DFT results

fluorinated α-Al2O3(1-102) (8.2 terminal + 8.2 bridging F nm⁻²), recoil ejection of AlF3 from the surface, AlF3 incl. shared ligands, outward surface-normal kick, 3 Al-O, 4 F-Al surface bonds, Al 1.57 Å below the top atom, 1.22 nm² cell, 0 K; r2SCAN molecular dynamics (remark: not checked against measurements; may be off, as the trajectory didn't conserve energy well); outward kinetic energy left to the AlF3 once it has escaped (estimated after a recoil of 9.952 eV): 0.22 eV